Computed values

Task: estimate the PBEsol result for NbW in P4/mmm.
Answer: V/N 16 Å^3/atom

Q: What does HSE06 give for Ca4PSe2Cl in I4/mmm?
A: The V/N is 26 Å^3/atom.

Q: What does HSE06+D3 give for TeAsI in Pm (Pm ordered phase, 67% dissimilar pairs)?
A: The V/N is 33 Å^3/atom.

Q: What does r2SCAN give for TaVIr2 in P4/mmm (P4/mmm ordered phase, 100% dissimilar pairs)?
A: The V/N is 15 Å^3/atom.